Computed values

DFT-PBEsol run on Hf2CoSi2 (C2/m), +1.5% biaxial strain in the (001) plane finished: mean atomic volume = 15.5 Å³ per atom
PET-OMat-S (machine-learned potential) run on Mn2 Ti1 V6 (C2/m, no. 12) finished: G_VRH = 54.18 GPa, Young's modulus E in the Hill approximation = 148.3 GPa, ν_VRH = 0.369, isotropic aggregate VP = 6.304 km/s, vt (polycrystal) = 2.875 km/s, Debye temperature from elastic constants = 409.9 K
DFT-HSE06 run on Fe4Co4SiGe3 (P-1) (remark: doubtful: it includes the strain energy of another functional's geometry) finished: heat of formation = -0.04 eV per atom
LAK run on argentous oxide (Pnma, no. 62) finished: calculated band gap = 0.00 eV [experiment: Ag2O (Pn-3m): band gap 1.2 eV]
TASK run on C6H2Br2N2O (P212121, no. 19) finished: me* = 5.11 mₑ
DFT-HSE06 run on CrSn2O6 (P42/mnm), -2.4% uniaxial strain along [110] finished: maximum local spin moment = 2.063 Bohr magnetons
r²SCAN+D3(BJ) run on Bi1 F1 S1 (P3m1, no. 156) finished: me* = 0.42 mₑ
r²SCAN+D4 run on C6H8P2O4S (P21/m) finished: hole conductivity effective mass (directional harmonic mean) = 0.891 mₑ
HSEsol run on S1 Te2 Zn3 (P3m1, no. 156), +1% uniaxial strain parallel to [1-100] finished: calculated direct gap Eg,dir = 1.062 eV
DFT-HSE06 run on Mg1 Mn3 Ni3 Sc5 (Imm2, no. 44) (remark: doubtful: it includes the strain energy of another functional's geometry) finished: heat of formation = -0.22 eV per atom
PET-MAD-S 1.6 (machine-learned potential) run on Au2 Mg2 Sn2 Sr1 (R-3m, no. 166) finished: G_VRH = 25.26 GPa, Young's modulus E in the Hill approximation = 65.25 GPa, c11 = 120.2 GPa, c12 = 38.50 GPa, c13 = 25.25 GPa, c33 = 71.12 GPa
PET-OMAD-S (machine-learned potential) run on Ir7 Pb6 Y4 (Im-3m, no. 229), cell parameters taken from Y4Ir7Ge6 finished: isotropic aggregate VP = 5.316 km/s, vt (polycrystal) = 2.682 km/s, Debye temperature from elastic constants = 349.5 K
MACE-MPA-0 (machine-learned potential) run on Au3 Sc4 Zn1 (P4/mmm, no. 123) finished: c44 = 49.17 GPa, ν_VRH = 0.282, isotropic aggregate VP = 3.865 km/s, vt (polycrystal) = 2.131 km/s, Debye temperature from elastic constants = 262.6 K
DFT-HSE06 run on Sn1 Te3 (P4/nmm, no. 129) finished: c33 = 49.93 GPa, c44 = 5.43 GPa, ν_VRH = 0.356
DFT-r2SCAN run on Ga7 Ti1 (Fm-3m, no. 225), +1% biaxial strain parallel to (001), zero out-of-plane strain finished: D(E) averaged from about 0.2 eV below to about 0.2 eV above EF = 0.509 states/eV per atom, E(ε) − E(0) = 1.861 meV per atom, half-trace of the in-plane stress tensor (compression negative) = 1.721 GPa
WC run on F8 Tl1 V1 (Amm2, no. 38), +2% uniaxial strain parallel to [001] finished: calculated band gap = 1.59 eV